Formula & Space group & Case & Functional & Result \\
\hline
Ag2ZnSnS4 & Pc & - & r2SCAN & E_f -0.52 eV atom⁻¹ \\
In3AlP2As2 & #156 & uniaxially strained by -1.5% along [1-100] & HSE06 & unit-cell edge length a 4.116 Å; c-axis length 13.74 Å; crystal density 4.756 g/cm3; average nearest-neighbor distance 2.523 Å; shortest center-to-vertex distance in the P coordination polyhedron 2.467 Å; maximum distance from P to its first-shell neighbors 2.572 Å \\
Ru4Al3Ge & #123 & - & PBEsol+DMFT & largest long-lived d-shell local moment in the paramagnetic state 0.122 μ_B; largest instantaneous d-shell magnetic moment 1.422 μ_B; quasiparticle mass enhancement 1.173 \\
Hf2RuSi2 & #71 & - & r2SCAN & crystal density 10.53 g/cm3; average nearest-neighbor distance 2.539 Å; unit-cell edge length a 3.817 Å; length of lattice vector b 5.229 Å; c-axis length 8.121 Å; average distance from the Ru site to its 4 nearest neighbors 2.381 Å \\